Crystal  Symmetry  Functional  Remark  Highest optical phonon frequency at Γ [1/cm]
LuInSe<sub>2</sub>  Cm  PET-OMAD-S (machine-learned potential)  without LO-TO splitting  161